DFT results

When chalcopyrite In0.5Ga0.5Sb is calculated with HSE06, the harmonic mean of the directional hole effective masses is 0.062 m_e. Experiment gives In0.5Ga0.5Sb (alloy, F-43m) a hole mass of 0.19 m_e (polycrystal, 2.6e+17 carriers per cm³, 300 K, p-type, infrared reflectivity).
We ran PBEsol on SnHg3ZnTe5 (R3m) and found that its atomic volume is 35 Å3/atom.
When IrPtCuGa (F-43m) is calculated with PBEsol, the DOS within ~0.2 eV of EF is 0.352 states/eV per atom, the Fermi-surface average of vF is 6.066 10⁵ m/s, the Hill shear modulus is 70.31 GPa, the modulus of elasticity (Hill average) is 192.1 GPa, the elastic modulus C11 is 283.1 GPa and the elastic modulus C12 is 217.4 GPa.
We ran r²SCAN on HfCuSi2 (P4/nmm) (+1.2% biaxial strain in the (001) plane) and found that its softest optical mode frequency at q = 0 (negative if unstable) is 106.5 cm⁻¹.
We ran r²SCAN on YRhPtPd (Pmmm) and found that its room-temperature resistivity is 22 μΩ-cm.
When LiScPb2O6 (R3) (+1.6% uniaxial strain along [11-20]) is calculated with PBEsol (remark: doubtful), the ⟨ε∞⟩ is 6.322 and the long-wavelength index of refraction (isotropic average) is 2.514.
When CuSbS4 (C2/c) is calculated with LDA, the formation enthalpy is 0.0 eV per atom.
When NiNbAl2 (P4/mmm) is calculated with LDA, the DOS within ~0.2 eV of EF is 0.542 states/eV per atom and the Fermi-surface average of vF is 4.125 10⁵ m/s.
We ran HSE06+BSE on MgZn3S3Se (R3m) (on the lattice of CdZn3S3Se) and found that its refractive index at λ = 589 nm from the Bethe–Salpeter equation is 2.611.
We ran HSE12s on LaRu2GeSi (I4mm) and found that its DOS within ~0.2 eV of EF is 0.335 states/eV per atom.
When SrZn2F6 (P-31m) (+2% uniaxial strain along [1-100]) is calculated with DD-RSH-CAM, the calculated band gap Eg is 11.7 eV.
We ran r²SCAN on BaGeF6 (Fm-3m) and found that its electron effective mass is 0.63 m_e.
We ran LDA on NaLi2Sb (R3m) (remark: doubtful) and found that its harmonic mean of the directional hole effective masses is 0.267 m_e.
When CaPd2 (Imma) is calculated with PBEsol, the mass per unit volume is 7.148 g cm⁻³, the average nearest-neighbor distance is 2.733 Å, the unit cell dimension a is 4.429 Å, the unit cell dimension b is 6.939 Å, the c-axis lattice parameter is 7.648 Å and the mean distance d_avg of the 10 nearest atoms from the Pd site is 2.930 Å.
We ran LDA on TiAg2 (P6/mmm) and found that its DOS within ~0.2 eV of EF is 0.790 states/eV per atom and its Fermi-surface average of vF is 4.002 10⁵ m/s.
When Zr2TeSe3Cl4 (Cm) is calculated with HSE12, the calculated band gap Eg is 1.8 eV.
When Sn3Se4Te2 (P3m1) is calculated with optPBE-vdW, the atomic volume is 30 Å3/atom.
When Ga4Al2N4SbP (Cm) (-1.5% biaxial strain in the (100) plane) is calculated with HSE06, the DOS within ~0.4 eV of EF is 0.039 states/eV per atom, the E(ε) − E(0) is 6.737 meV per atom and the average of the two in-plane principal stresses (tension taken as positive) is -5.043 GPa.
We ran vdW-DF3-opt1 on Sc4PdAg3 (P4/mmm) and found that its DOS within ~0.2 eV of EF is 0.834 states/eV per atom.
We ran r2SCAN+SOC on Ga3AlSbAs3 (P3m1) and found that its atomic volume is 24 Å3/atom.
When BaSi2 (P63mc) is calculated with r²SCAN (remark: doubtful: two programs disagree under PBEsol), the Drude plasma energy ħω_p averaged over directions is 1.742 eV.
When ordered Hg0.5Cd0.5Se (Cm) (at 4 GPa) is calculated with r²SCAN, the unit cell dimension a is 14.13 Å, the unit cell dimension b is 4.268 Å, the c-axis lattice parameter is 7.356 Å, the mass per unit volume is 7.162 g cm⁻³, the average nearest-neighbor distance is 2.601 Å and the mean distance d_avg of the 4 nearest atoms from the Cd site is 2.597 Å.
When Rh7Pt (Fm-3m) is calculated with HSEsol, the calculated band gap Eg is 0.0 eV.
When BaSrCa2S4 (Cmmm) is calculated with r²SCAN, the harmonic mean of the directional hole effective masses is 0.562 m_e, the largest normal-mode wavenumber at the simulation cell's Brillouin-zone center is 278.7 cm⁻¹ and the energy of mixing ΔE_mix (reference states: BaSr3S4 and BaCa3S4, both in space group Cmmm) is 34.82 meV per atom.
When YTaN2O (Ima2) is calculated with SevenNet-0 (machine-learned potential), the softest optical mode frequency at q = 0 (negative if unstable) is 41.41 cm⁻¹.
We ran r2SCAN+D3(BJ) on Ti2PtS4Se2 (C2/m) and found that its softest optical mode frequency at q = 0 (negative if unstable) is -66.02 cm⁻¹.
When Zn3SSe2 (P3m1) is calculated with M06-SX, the calculated band gap Eg is 2.7 eV.
We ran HSE06 on SrMgTiPt2 (I-4m2) and found that its calculated band gap Eg is 0.0 eV.
When BaCu2Al3 (P6/mmm) is calculated with r²SCAN, the phonon contribution to the basal-plane electrical resistivity at 300 K is 21.14 μΩ-cm, the phonon-limited resistivity along the c axis at 300 K is 12.65 μΩ-cm, the electron-phonon coupling strength λ is 0.359 and the electron mean free path at 300 K is 9.628 nm.
We ran PET-OMat-S (machine-learned potential) on In2GaAlSb2P2 (P1) and found that its formation enthalpy is -0.2 eV per atom.
When HfAgNiAl (P63mc) is calculated with HSE06, the DOS within ~0.2 eV of EF is 0.439 states/eV per atom.
We ran r²SCAN on ordered Hf1.5Ti0.5Rh (P4mm) and found that its DOS within ~0.4 eV of EF is 0.716 states/eV per atom and its largest normal-mode wavenumber at the simulation cell's Brillouin-zone center is 266.1 cm⁻¹.